Within DFT (LDA), the rock-salt LiBr(0 0 1) surface (13.5 Å thick layer) is found to have a conduction band minimum below the vacuum level of 1.79 eV.

Experimentally, In2O3 (Ia-3) has an electron affinity of 4.3 eV. the In2O3(0 0 1) surface (#15) (10.6 Å thick layer) was studied in DFT (r2SCAN), where its conduction band minimum below the vacuum level equals 4.72 eV.

the zinc-blende Si0.5Ge0.5(1 1 0) surface (#216) (6.0 Å layer with hydrogen surface passivation) was studied in DFT (LDA), where its conduction band minimum below the vacuum level equals 2.98 eV.

A sheet of ordered W0.5Mo0.5S2 (#8) (2 layers thick) was studied in r2SCAN+D3(BJ) (remark: doubtful), where its conduction band minimum below the vacuum level equals 4.17 eV.

Experiment gives Ta2O5 (phase not stated) an electron affinity of 3.3 eV. Within DFT-PBEsol, the (010) surface of Ta2O5 (Cmmm) (6.5 Å film) is found to have a conduction band minimum below the vacuum level of 3.73 eV.

Within DFT-PBE, the (010) surface of GaAl2P2As (Imm2) (5.9 Å film) is found to have a conduction band minimum below the vacuum level of 4.92 eV.

Within r2SCAN+rVV10, a sheet of HfSn3Se8 (#164) (3 layers thick) is found to have a conduction band minimum below the vacuum level of 5.78 eV.

Within hybrid DFT (HSE06), a sheet of SnBiSbTe4 (R3m) (2 layers) (remark: doubtful) is found to have a conduction band minimum below the vacuum level of 4.42 eV.

the GaAl2P3(11-20) surface (#156) (7.7 Å thick layer) was studied in HSE06@PBE, where its conduction band minimum below the vacuum level equals 4.07 eV.

A (11-20) film of AlN (around 8 angstroms thick, outermost aluminum swapped out for indium) was studied in PBE0@PBE, where its conduction band minimum below the vacuum level equals 3.57 eV.

The (010) surface of In2GaAl3P3As3 (Cm) (6.1 Å film) was studied in WC, where its conduction band minimum below the vacuum level equals 4.61 eV.

A (100) film of ordered In0.5Ga0.5As (film thickness ca. 12 Å, Miller–Bravais indices {11-20} in the hexagonal parent, Sb substitution at the outermost As positions) was studied in PBEsol+D3(BJ), where its conduction band minimum below the vacuum level equals 3.97 eV.